Computed values

[DFT (PBE)] CsNaH2 (R-3m) (remark: doubtful): reciprocal of the direction-averaged inverse hole effective mass = 0.801 m_e
[PBEsol+D3] tetragonal Li2CdSnS4 (#121): reciprocal of the direction-averaged inverse hole effective mass = 0.534 m_e, Hill-averaged shear modulus G_H = 15.91 GPa, Young's modulus (Voigt–Reuss–Hill average) = 42.71 GPa, elastic stiffness coefficient c11 = 65.65 GPa, elastic stiffness coefficient c12 = 48.65 GPa
[DFT (PBE)] tetragonal NaLaTi2O6 (#123) (remark: doubtful): reciprocal of the direction-averaged inverse hole effective mass = 1.267 m_e
[PW91] orthorhombic KCu2NbSe4 (#40), at 4 GPa (remark: doubtful): reciprocal of the direction-averaged inverse hole effective mass = 0.907 m_e
[DFT (PBEsol)] monoclinic SiGe2N4 (#11), +1% biaxial strain in the (010) plane (remark: doubtful): reciprocal of the direction-averaged inverse hole effective mass = 9.335 m_e
[DFT (PBEsol)] tetragonal Cu2InGaS4 (#82): reciprocal of the direction-averaged inverse hole effective mass = 0.229 m_e
[DFT (PBE)] triclinic Ge2HfSiN4O2 (#1), -1% uniaxial strain along [010]: reciprocal of the direction-averaged inverse hole effective mass = 4.342 m_e, strain energy E_s = 0.624 meV atom⁻¹, σ_uniaxial (tensile > 0) = -1.225 GPa
[DFT (PBE)] monoclinic Al2GeSiO7 (#8), +0.5% biaxial strain in the (001) plane (remark: doubtful): reciprocal of the direction-averaged inverse hole effective mass = 2.032 m_e
[DFT (PBEsol)] monoclinic Cd2ZnS3 (#5), +1% biaxial strain in the (001) plane: reciprocal of the direction-averaged inverse hole effective mass = 0.300 m_e, strain energy E_s = 1.020 meV atom⁻¹, average of the two in-plane principal stresses (tension taken as positive) = 0.807 GPa
[DFT (PBEsol)] orthorhombic Sr2HfZrO6 (#38) (remark: doubtful): reciprocal of the direction-averaged inverse hole effective mass = 1.311 m_e
[optB88-vdW] trigonal MgIn2HfO6 (#164), +2.25% uniaxial strain along [11-20] (remark: doubtful): reciprocal of the direction-averaged inverse hole effective mass = 1.870 m_e
[mBJ] rhombohedral Cd2HfSnO6 (#146): reciprocal of the direction-averaged inverse hole effective mass = 1.820 m_e
[PBE+D3(BJ)] rhombohedral MgAl2S2Se2 (#166), -2.4% biaxial strain in the (0001) plane: reciprocal of the direction-averaged inverse hole effective mass = 0.890 m_e, strain energy E_s = 10.57 meV atom⁻¹, average of the two in-plane principal stresses (tension taken as positive) = -3.271 GPa
[DFT (LDA)] tetragonal LiInO2: reciprocal of the direction-averaged inverse hole effective mass = 0.904 m_e
[DFT (PBE)] orthorhombic PbZrO3 (#38): reciprocal of the direction-averaged inverse hole effective mass = 0.623 m_e
[DFT (PBEsol)] rhombohedral AlBAsSb (#160): reciprocal of the direction-averaged inverse hole effective mass = 0.216 m_e